Calculated properties

ωB97X-D3(BJ) predicts that the gas-phase abstraction Pt(CH3)2(cod) + CH3 → Pt(CH2)(CH3)(cod) + CH4 (cod: 1,5-cyclooctadiene) has an activation entropy at 298 K and 1 bar (from separated reactants, doublet path) of -132.2 J/(mol K) and a zero-point contribution to the activation enthalpy (from separated reactants, doublet path) of -2.7 kJ/mol.
ωB97X-D3(BJ) predicts that the gas-phase silylation MoHCp(CO)3 + SiH4 → Mo(SiH3)Cp(CO)3 + H2 has an activation entropy at 298 K and 1 bar (from separated reactants, singlet path) of -130.1 J/(mol K) and a zero-point contribution to the activation enthalpy (from separated reactants, singlet path) of -3.1 kJ/mol.
ωB97X-D3(BJ) gives the gas-phase reaction Si(OCH3)3(CH2CH2CH3) + Si(OH)(NH2)3 → Si(NH2)3(OSi(OCH3)2(CH2CH2CH3)) + CH3OH (second reactant: a molecular model of a silanol on nitride; surface modeled: silicon nitride) an activation entropy at 298 K and 1 bar (from separated reactants, singlet path) of -227.1 J/(mol K) and a zero-point contribution to the activation enthalpy (from separated reactants, singlet path) of 0.2 kJ/mol.
ωB97X-D3(BJ) gives the gas-phase silylation ZrCl4 + Si2H6 → Zr(SiH3)Cl3 + SiH3Cl an activation entropy at 298 K and 1 bar (from separated reactants, singlet path) of -165.6 J/(mol K) and a zero-point contribution to the activation enthalpy (from separated reactants, singlet path) of 6.9 kJ/mol.